First-principles data

[r²SCAN] Nb1 O10 Ta1 V2 (P1, no. 1), neutral Vac(O) defect (site 1 of 10), 28-atom cell, from the pure elements: formation energy = 1.80 eV
[GGA-PBEsol] Ge1 Se1 Sn1 Te1 (P3m1, no. 156), neutral Ge(Te) defect (site 2 of 3), 48-atom cell, from the pure elements (remark: doubtful): formation energy = 1.16 eV
[PET-OMat-S (machine-learned potential)] RuCu8Al3 (P3m1), neutral Al vacancy (next to 5 Cu and 3 Ru), 48-atom cell, from the pure elements: formation energy = 2.17 eV
[r²SCAN] B1 Nb1 V1 (I4/mmm, no. 139), neutral Vac(B) defect, 30-atom cell, from the pure elements: formation energy = 3.49 eV
[DFT-LDA] Mg1 Sc1 Zn3 (P21/m, no. 11), neutral Sc(i) defect, 40-atom cell, from the pure elements (remark: doubtful: it includes the strain energy of another functional's geometry): formation energy = 0.84 eV
[WC] In1 Sb2 Te4, neutral V(In) defect in a sheet, 28-atom cell, from the pure elements (remark: doubtful: it includes the strain energy of another functional's geometry): formation energy = 0.45 eV
[SevenNet-0 (machine-learned potential)] Ba2Rh (P42/mnm), neutral O interstitial, 24-atom cell, Ba-rich: formation energy = -3.90 eV
[r²SCAN+D3(BJ)] C2 Cs1 Na1 (Pbcm, no. 57), neutral H(i) defect, 32-atom cell, from the pure elements: formation energy = 1.60 eV
[GGA-PBEsol] Fr3 Se1 Te1 (P3, no. 143), neutral V(Te) defect (site 2 of 2), 30-atom cell, from the pure elements (remark: doubtful): formation energy = 2.50 eV
[HSE] Cd1 Hg2 Se6 Zn3 (Pmm2, no. 25), neutral V(Se) defect (site 4 of 6), 24-atom cell, from the pure elements (remark: doubtful: it includes the strain energy of another functional's geometry): formation energy = 3.01 eV
[LAK] Al3 Pt1 (Cmcm, no. 63), neutral V(Al) defect (3-fold site), 32-atom cell, Al-rich (remark: doubtful: it includes the strain energy of another functional's geometry): formation energy = 1.09 eV
[GGA-PBEsol] MgLa12Al3 (P4/mmm), neutral Al vacancy (site 1 of 2), 32-atom cell, from the pure elements: formation energy = 2.51 eV
[DFT-LDA] Al6 Ir3 Rh1 (P3m1, no. 156), neutral V(Ir) defect (site 2 of 3), 30-atom cell, from the pure elements (remark: doubtful: it includes the strain energy of another functional's geometry): formation energy = 1.69 eV
[SevenNet-l3i5 (machine-learned potential)] Co1 Pt6 Sn1 (P4/mmm, no. 123), neutral C(i) defect, 32-atom cell, from the pure elements: formation energy = 1.89 eV
[HSE] MgIn2HfO6 (R3), neutral In vacancy (site 1 of 2), 40-atom cell, from the pure elements (remark: doubtful: it includes the strain energy of another functional's geometry): formation energy = 8.34 eV
[r²SCAN] C1 O1 Zr6 (R32, no. 155), neutral V(Zr) defect (next to 2 C), 32-atom cell, from the pure elements: formation energy = 4.07 eV
[GGA-PBEsol] BaMgBiH (P3m1), neutral Bi interstitial, 32-atom cell, from the pure elements: formation energy = 3.16 eV
[PET-OMAD-S (machine-learned potential)] Zr3Ti2Ir3 (P63/mcm), neutral Ti-on-Ir antisite, 32-atom cell, from the pure elements: formation energy = 2.38 eV
[HSE] C5 Nb1 Si3 W1 (P3m1, no. 156), neutral V(C) defect (site 4 of 5), 40-atom cell, from the pure elements (remark: doubtful: it includes the strain energy of another functional's geometry): formation energy = 0.15 eV
[HSE] Ag1 I2 Rb1 (I-4m2, no. 119), neutral V(Rb) defect, 36-atom cell, from the pure elements (remark: doubtful: it includes the strain energy of another functional's geometry): formation energy = 3.95 eV
[GGA-PBEsol] Ga3 Rh4 Sc1 (Pmmm, no. 47), neutral Sc(Rh) defect (next to 6 Ga, 6 Rh and 2 Sc), 32-atom cell, from the pure elements: formation energy = 1.39 eV
[GGA-PBEsol] Ir1 La1 Sb1 (P31m, no. 157), neutral Sb(Ir) defect (next to 6 La and 3 Sb), 27-atom cell, from the pure elements: formation energy = 1.37 eV
[HSE] Pt4 Sb1 Sr1 Zn1 (P-1, no. 2), neutral Pt(i) defect, 42-atom cell, from the pure elements (remark: doubtful: it includes the strain energy of another functional's geometry): formation energy = 2.23 eV
[HSE] FeIr2 (P21/m), neutral Fe vacancy, 24-atom cell, Ir-rich (remark: doubtful: it includes the strain energy of another functional's geometry): formation energy = 1.88 eV
[r²SCAN] Al4 In1 La2 Zn3 (P-4m2, no. 115), neutral In(Zn) defect (4-fold site), 30-atom cell, from the pure elements: formation energy = 0.18 eV
[HSE] Hg1 Pb2 S6 Sn3 (P1, no. 1), neutral V(Sn) defect (site 1 of 3), 36-atom cell, from the pure elements (remark: doubtful: it includes the strain energy of another functional's geometry): formation energy = -0.01 eV
[rev-vdW-DF2] Ti3Ta2Ge3 (P63/mcm), neutral Ge vacancy, 32-atom cell, from the pure elements (remark: doubtful: it includes the strain energy of another functional's geometry): formation energy = 3.49 eV
[HSE] As1 Cl2 Hg2 (C2/m, no. 12), neutral V(Cl) defect (site 2 of 3), 40-atom cell, from the pure elements (remark: doubtful: it includes the strain energy of another functional's geometry): formation energy = 1.77 eV
[MS0] La1 N2 (I4/mmm, no. 139), neutral V(La) defect, 24-atom cell, La-rich: formation energy = 4.59 eV
[HSE] Ag1 Cd2 Ga1 Se4 (Cm, no. 8), neutral V(Ag) defect, 32-atom cell, from the pure elements (remark: doubtful: it includes the strain energy of another functional's geometry): formation energy = 1.37 eV
[DFT-LDA] Al1 Ga7 S3 Se5 (P3m1, no. 156), neutral V(S) defect (site 2 of 3), 48-atom cell, from the pure elements (remark: doubtful: it includes the strain energy of another functional's geometry): formation energy = 3.39 eV
[r²SCAN] As1 Ga1 Na1 (C2/m, no. 12), neutral V(Ga) defect, 36-atom cell, from the pure elements: formation energy = 1.93 eV